| crystal | method | remark | nearest-neighbour Ge–Ge distance [Å] |
|---|---|---|---|
| Σ11 (332)[1-10] symmetric tilt grain boundary in diamond-cubic Ge | DFT-r2SCAN | may depend on the cell's size | 2.38 |